DFT results

[phonons alone in r²SCAN, at 300 K] Nb4GaC2 (Cmcm, orthorhombic): conduction-electron mean free path at 300 K calculated with r2SCAN plus any correction for spin-orbit interaction = 4.6 nm, phonon-limited electrical resistivity at 300 K (r2SCAN, including any spin-orbit correction) = 44.76 μΩ-cm
[HSE06+D3] PbCuAsO4 (P2/c, monoclinic): net magnetization = 0.00 μB per atom
[r²SCAN+rVV10 with independent particles and HSE06's gap] Ca2HgCdS4 (I-42m): difference in optical absorption threshold between polarizations = 0.00 eV, electronic contribution to the relative permittivity at the independent-particle level = 4.78, photovoltaic efficiency limit for an absorber thickness of 500 nm = 8.1 %, optical absorption coefficient α at 589 nm = 0.00 per μm
[HSE06, on the structure from r²SCAN+U, of the electrons alone, at long wavelengths] Cu2Ti3O8 (C2/m, monoclinic): linear birefringence = 0.277, optical refractive index = 2.246
[Boltzmann equation in PET-MAD, on a structure that the potential relaxed and DFT didn't] BaZnAsF (P4/nmm, tetragonal), temperature: 300: average lattice thermal conductivity at 300 K from the Boltzmann transport equation with a machine-learned potential = 4.03 W m⁻¹ K⁻¹, phonon thermal conductivity in the direction of highest conductivity at 300 K from Boltzmann transport calculations with an ML potential = 4.76 W m⁻¹ K⁻¹, lowest principal lattice thermal conductivity (LTC) at 300 K from a phonon BTE calculation with a machine learning potential (MLP) = 2.58 W m⁻¹ K⁻¹, ratio of κ_L along the most conductive direction to that along the least conductive at 300 K (Boltzmann transport, ML interatomic potential) = 1.84, average lattice thermal conductivity without isotope scattering at 300 K from the Boltzmann transport equation with a machine-learned interatomic potential = 4.06 W m⁻¹ K⁻¹, phonon ⟨Γ/ω⟩ at 300 K (MLIP, BTE) = 2.33 %
[r²SCAN+U+rVV10] TiGeO4 (Cmmm, orthorhombic): a-axis lattice thermal conductivity κ_lat at 300 K (r2SCAN+U, phonon BTE) = 19.05 W m⁻¹ K⁻¹, b-axis lattice thermal conductivity κ_l at T = 300 K from Boltzmann transport theory at the r²SCAN+U level = 21.37 W m⁻¹ K⁻¹, phonon thermal conductivity in the c direction at 300 K from the BTE with r2SCAN+U force constants = 33.74 W m⁻¹ K⁻¹, four-phonon contribution to the total scattering rate of heat-carrying phonons at 300 K (BTE, r2SCAN+U) = 4.3 %, phonon mean free path at 50% cumulative lattice thermal conductivity at 300 K (BTE, r2SCAN+U) = 32.6 nm, r2SCAN+U BTE mean phonon thermal conductivity at 300 K neglecting phonon-isotope scattering = 25.21 W m⁻¹ K⁻¹
[r²SCAN+rVV10] Mg2CdO3 (P-3m1, trigonal): ρ = 5.53 g/cm³, energy relative to the most stable decomposition products = 53 meV/atom, E_coh per atom = 4.65 eV/atom
[r²SCAN] Sc2Ni4Ga3 (Cmce): atomic volume = 14.2 A^3/atom
[HSE06] BiTa7O19 (P-6c2): theoretical E_gap = 4.45 eV
[TASK] AlSb (F-43m): theoretical smallest vertical gap minus fundamental gap at the TASK level = 0.85 eV
[phonons alone in r²SCAN, at 300 K] La4Zn2O (I4/mmm, tetragonal): conduction-electron mean free path at 300 K calculated with r2SCAN plus any correction for spin-orbit interaction = 6.8 nm, intrinsic (phonon-limited) resistivity ρ at 300 K = 52.70 μΩ-cm
[a thermal average over PBEsol's bands (fitted to HSE06's)] ordered BeSiAs1.5P0.5 (C2, monoclinic): electron conductivity effective mass (HSE06) = 0.422 m_0
[r²SCAN] MgPt8 (I4/mmm), (110) surface: γ_surf = 1.98 J m-2
[Ziman's formula (on r²SCAN's electron-phonon coupling, with PBEsol's spin-orbit correction)] HfTa2N (P4/nmm, tetragonal): relative increase in electron-phonon resistivity with temperature at 300 K in r²SCAN (spin-orbit correction included, if any) = 0.366 % per K
[r²SCAN] AgCdGaTe3(103) surface (I-42d, tetragonal): γ_surf = 0.31 J m-2
[r²SCAN] KLa2NbO6 (C2/m, monoclinic): ρ = 5.32 g/cm³, energy relative to the most stable decomposition products = -32 meV/atom, E_coh per atom = 6.51 eV/atom